First-principles data

Q: What does HSE06 give for the Ti–Si complex (TiSi–SiC) in 4H-SiC [P6₃mc] (4H polytype, charge -1, spin 1/2, on the quasi-cubic site of C and the quasi-cubic site of Si, about Cs symmetry, nucleus: Si with 4 C at 1.83 to 1.90 Å, 3.23 Å from the atom with the most spin, mean of 2 alike) (remark: the isotropic part lacks core polarization)?
A: The smallest-magnitude principal value of the ²⁹Si hyperfine tensor is -19.5 MHz, the middle principal silicon-29 HFC value by magnitude is -20.3 MHz and the ²⁹Si principal hyperfine coupling constant of largest magnitude is -23.3 MHz.

Q: What does HSE06 give for Ga on Si's site next to interstitial Mn in diamond cubic Si [Fd-3m] (charge +1, spin 5/2, about C3v symmetry, nucleus: Si with 4 Si at 2.34 to 2.36 Å, 4.86 Å from the atom with the most spin, mean of 3 alike) (remark: the isotropic part lacks core polarization)?
A: The smallest-magnitude principal value of the ²⁹Si hyperfine tensor is -3.15 MHz, the middle principal silicon-29 HFC value by magnitude is -3.16 MHz and the ²⁹Si principal hyperfine coupling constant of largest magnitude is -5.41 MHz.